First-principles data

## FeRb4S4 (P4_2/nmc, No. 137)
r2SCAN+rVV10 results
electron occupation of the 4p subshell per rubidium atom: 6.0
centroid of the occupied Rb 4p PDOS (E_VBM = 0): -10.71 eV
electron occupation of the 3d subshell per iron atom: 6.3
centroid of the occupied Fe 3d PDOS (E_VBM = 0): -3.70 eV
electron occupation of the 3p subshell per sulfur atom: 5.1
centroid of the occupied S 3p PDOS (E_VBM = 0): -1.66 eV

## BrHK2 (Pnma, No. 62)
r2SCAN+rVV10 results
heat of formation: -1.12 eV atom⁻¹

## CuF4Na (P2_1/c, No. 14)
r2SCAN shifted to the HSE06 gap results
principal refractive index at 589 nm (axis inclined 32° to c): 1.52
index of refraction for b-polarized light (589 nm): 1.80
index of refraction at 46° to the a-axis for a wavelength of 589 nm: 1.80

## RbNa2As (Pmmn)
r2SCAN+rVV10 results
magnitude of the Na quadrupole coupling constant: 5.12 MHz
highest zero-field quadrupole resonance frequency of the Na nuclei: 2.57 MHz
principal component of the electric field gradient at the arsenic site: 4.07 ×10²¹ V/m²
As quadrupolar asymmetry parameter ηQ: 0.57
magnitude of the As quadrupole coupling constant: 30.6 MHz
highest zero-field quadrupole resonance frequency of the As nuclei: 16.1 MHz